Computed values

NaTl-type NaIn by DFT (PBE) (remark: doubtful) → energy relative to the C2/m phase -70.49 meV atom⁻¹
TiHf2NbO8 [#3] by MACE-MPA-0 (machine-learned potential) → Voigt–Reuss–Hill shear modulus 38.02 GPa, isotropic Young's modulus in the Voigt–Reuss–Hill (VRH) scheme 105.1 GPa, ν_VRH 0.383, vL (polycrystal) 5.578 km/s, polycrystalline transverse sound velocity 2.433 km/s, Debye temperature from elastic constants 343.7 K